N on O's site next to Y on Hf's site in monoclinic HfO2 (P21/c) (charge -1, spin 1/2, on the O site with 4 Hf at a mean 2.20 Å, about C1 symmetry, nucleus: Hf with 6 O at 2.04 to 2.30 Å and 1 N at 2.15 Å, 2.15 Å from the atom with the most spin) was studied in DD-PBE0 on HSE06 geometries (remark: this charge is never the stable one; the isotropic part lacks core polarization), where its Hf-177 isotropic HFCC equals -16.4 MHz and its axial part (A∥ − A_iso)/2 of the ¹⁷⁷Hf hyperfine tensor equals 0.90 MHz.